DFT results

Calculations on Ag1 Cu1 Hg1 Se4 Sn1 in I-4, #82 with PET-OMAD-S (machine-learned potential) yield a bulk modulus K of 55 GPa.
Calculations on Ta2TiMo9 in Immm with EAM (force field) yield a bulk modulus K of 239 GPa.
With PBEsol, we obtain for Ti2PtCuAl2 intermetallic in P-6m2, #187 a bulk modulus K of 152 GPa.
Calculations on CdHg2Se2Te in Imm2 with PBEsol yield a bulk modulus K of 48 GPa.
With r2SCAN, we obtain for CaLaYZn in I4/mmm a bulk modulus K of 32 GPa.
Calculations on Ca2BiSb2 (calcium bismuth antimonide) in Immm, #71 with r2SCAN yield a bulk modulus K of 45 GPa.
Calculations on SrAg2S2 (strontium silver sulfide) in I41/amd, #141 with PBEsol yield a bulk modulus K of 44 GPa.
Calculations on Ta2Ti5 in I4/mmm with PBEsol yield a bulk modulus K of 132 GPa.
Calculations on Ba2CaCl6 (barium calcium chloride) in P-62m, #189 with PET-OMat-S (machine-learned potential) yield a bulk modulus K of 36 GPa.
With PBEsol, we obtain for Zn3Se2Te in Imm2 a bulk modulus K of 59 GPa.
With PBEsol, we obtain for BaAgI3 (barium silver iodide) in C2/m, #12 a bulk modulus K of 20 GPa.
Calculations on BeZnTe2 (beryllium zinc telluride) in Cm, #8 with PET-OMAD-S (machine-learned potential) yield a bulk modulus K of 53 GPa.